First-principles data

## IrAl(110)/FE-HfO₂(001) (Pca2_1)/IrAl(110) junction at zero bias (short circuit), 8 cation planes thick, CsCl-type IrAl strained to fit the film, abrupt single-domain model, polarization counted from cubic fluorite, polarized from bottom to top, with one O moved from the film's outermost layer into the electrode at the top interface, one per 79 Å², neutral cell
r²SCAN+rVV10 results
remark: not checked against measurements
number of electrons that the defect gives the bottom electrode's own atoms (Bader): 0.04
number of electrons that the defect gives the top electrode's own atoms (Bader): -0.53
Bader charge of the moved O: -1.38 e
depth of the moved O past the electrode's first metal plane: 1.47 Å